Computed values

Compound & Symmetry & System & Method & Remark & Result \\
\hline
C49-Si$_2$Ti & - & - & DFT (PBE) & - & DOS near E$_F$ (about ±0.2 eV) 0.271 states/eV per atom \\
HfSi$_2$Zr(100) & P2$_1$/m, no. 11 & 5.3-Å-thick slab & vdW-DF & - & DOS near E$_F$ (about ±0.2 eV) 0.617 states/eV per atom \\
TaW(100) & Cmmm, no. 65 & 9.6-Å-thick slab & DFT (PBEsol) & - & DOS near E$_F$ (about ±0.2 eV) 1.219 states/eV per atom \\
Si$_2$TiZr(010) & P2$_1$/m, no. 11 & 7.4-Å-thick slab & rVV10 & - & DOS near E$_F$ (about ±0.2 eV) 0.624 states/eV per atom \\
AlCu & - & (10-10) film, around 7 Å thick, {211} surface in the parent cubic setting & revPBE & - & DOS near E$_F$ (about ±0.2 eV) 0.284 states/eV per atom \\
Al$_2$CoCu & - & (110) film, approximately 10 Å thick & DFT (PBEsol) & - & DOS near E$_F$ (about ±0.2 eV) 0.487 states/eV per atom; maximum spin magnetic moment on a single atom 0.488 μB \\
CGePb$_2$(10-10) & P6$_3$mc, no. 186 & 10.7-Å-thick slab & DFT (PBEsol) & - & DOS near E$_F$ (about ±0.2 eV) 0.400 states/eV per atom \\
CoH$_3$Zr(100) & Cmcm, no. 63 & 3.5-Å-thick slab & DFT-LDA & - & DOS near E$_F$ (about ±0.2 eV) 0.463 states/eV per atom; spin polarisation near the Fermi level -24.76 %; maximum spin magnetic moment on a single atom 1.020 μB \\
δ′-NTi$_2$ & - & - & DFT (PBE) & - & DOS near E$_F$ (about ±0.2 eV) 0.422 states/eV per atom \\
NiPtSi$_2$(110) & P4mm, no. 99 & 6.9-Å-thick slab & DFT (PBEsol) & doubtful & DOS near E$_F$ (about ±0.2 eV) 0.250 states/eV per atom \\
B27 BFe(010) & - & 8.8-Å-thick slab & r2SCAN meta-GGA & - & DOS near E$_F$ (about ±0.2 eV) 0.533 states/eV per atom; spin polarisation near the Fermi level -46.85 %; maximum spin magnetic moment on a single atom 2.197 μB \\
In & - & (001) film, about 13 Å thick, with Zn for the outermost In & DFT (PBE) & doubtful & DOS near E$_F$ (about ±0.2 eV) 0.403 states/eV per atom \\
MoPt & - & (100) film, about 9 Å thick ({0001} on the underlying hexagonal axes), with Ti for the outermost Mo & DFT (PBE) & - & DOS near E$_F$ (about ±0.2 eV) 1.207 states/eV per atom \\
Pt$_2$YZr(010) & Amm2, no. 38 & 7.0-Å-thick slab & DFT (PBEsol) & - & DOS near E$_F$ (about ±0.2 eV) 0.500 states/eV per atom \\
φ-AgIn$_2$ & - & - & PW91 & - & DOS near E$_F$ (about ±0.2 eV) 0.417 states/eV per atom \\
AuMn$_3$Pd$_2$(010) & Cmmm, no. 65 & 6.0-Å-thick slab & DFT (PBEsol) & - & DOS near E$_F$ (about ±0.2 eV) 0.603 states/eV per atom; spin polarisation near the Fermi level -41.87 %; maximum spin magnetic moment on a single atom 4.138 μB \\
LaZn$_2$ & Imma, no. 74 & - & DFT (PBEsol) & - & DOS near E$_F$ (about ±0.2 eV) 0.803 states/eV per atom \\
GeNi$_2$Si(010) & Pmc2$_1$, no. 26 & 5.6-Å-thick slab & r2SCAN+rVV10 & - & DOS near E$_F$ (about ±0.2 eV) 0.611 states/eV per atom \\
CoAgCu2 & P-6m2 & (11-20) surface, 5.2 Å film & r2SCAN meta-GGA & - & DOS near E$_F$ (about ±0.2 eV) 0.428 states/eV per atom; maximum spin magnetic moment on a single atom 2.023 μB \\
V(110) & Im-3m, no. 229 & 8.4-Å-thick slab & DFT (PBE) & - & DOS near E$_F$ (about ±0.2 eV) 1.580 states/eV per atom \\
Al$_4$TaTi(010) & Amm2, no. 38 & 7.8-Å-thick slab & DFT-LDA & - & DOS near E$_F$ (about ±0.2 eV) 0.516 states/eV per atom \\
Se$_6$Sn$_2$Ti & C2/m, no. 12 & - & PBE+D3(BJ) & - & DOS near E$_F$ (about ±0.2 eV) 0.265 states/eV per atom \\
Bi$_2$EuIn$_2$(10-10) & P-3m1, no. 164 & 13.9-Å-thick slab & r2SCAN meta-GGA & doubtful & DOS near E$_F$ (about ±0.2 eV) 0.460 states/eV per atom; spin polarisation near the Fermi level 42.90 % \\
CoCuSi$_2$(010) & Pmn2$_1$, no. 31 & 10.3-Å-thick slab & DFT (PBEsol) & - & DOS near E$_F$ (about ±0.2 eV) 0.437 states/eV per atom \\
FeGe$_2$LaMn & I-4m2, no. 119 & - & DFT (PBE) & - & DOS near E$_F$ (about ±0.2 eV) 0.482 states/eV per atom; spin polarisation near the Fermi level 16.84 %; maximum spin magnetic moment on a single atom 2.710 μB \\
Se$_2$SnTe$_2$Ti & Pm, no. 6 & sheet, layer number N = 1 & rev-vdW-DF2 & - & DOS near E$_F$ (about ±0.2 eV) 0.419 states/eV per atom \\
HfSe$_4$Ta & P2/m, no. 10 & sheet, 2-layer & PBE+D3(BJ) & - & DOS near E$_F$ (about ±0.2 eV) 0.374 states/eV per atom \\
ZrSb & - & (001) film, about 8 Å thick, with As for the outermost Sb & r2SCAN meta-GGA & - & DOS near E$_F$ (about ±0.2 eV) 0.471 states/eV per atom \\
ScAg & - & (110) film, about 7 Å thick, with Lu for the outermost Sc & DFT (PBEsol) & - & DOS near E$_F$ (about ±0.2 eV) 0.925 states/eV per atom \\
Nb2SiC & P4/mmm & - & DFT (PBE) & - & DOS near E$_F$ (about ±0.2 eV) 0.529 states/eV per atom; Fermi-surface average of v$_F$ 5.643 10⁵ m/s \\
Y2Sc2Si3 & P-6m2 & - & DFT (PBEsol) & doubtful & DOS near E$_F$ (about ±0.2 eV) 0.461 states/eV per atom \\
AsNbSi(100) & P4/nmm, no. 129 & 10.4-Å-thick slab & DFT (PBEsol) & - & DOS near E$_F$ (about ±0.2 eV) 0.421 states/eV per atom \\